According to DFT (LDA), Na4Mo3S8 in R3m has an E_form of -0.9 eV per atom. At the DFT (r2SCAN) level, YNi₄Sn in F4̄3m shows a cell volume per atom of 14 Å^3/atom. At the r2SCAN+rVV10 level, perovskite CsCaCl₃ shows a density of 3.00 g/cc, an E_compound − E_competing phases of -19 meV per atom and a cohesive energy of 4.08 eV per atom. In experiments on it, the density is 2.9 g/cm³. According to r2SCAN+rVV10, LaVI₆ in R3 has a theoretical direct band gap of 0.73 eV. According to hybrid DFT (HSE06), K₃TaS₄ in I4̄3m has a magnetic moment per atom of 0.0 μB/atom. According to hybrid DFT (HSE06), cubic perovskite RbCdF₃ has a theoretical direct band gap of 7.00 eV. According to hybrid DFT (HSE06), NaSi₂BO₆ in C2 has a theoretical band gap Eg of 7.4 eV. According to r2SCAN+rVV10, Nb2NS in P63/mmc has a density of 7.05 g/cc, a cohesive energy of 6.44 eV per atom and a total density of states (TDOS) at EF of 0.60 per eV per atom.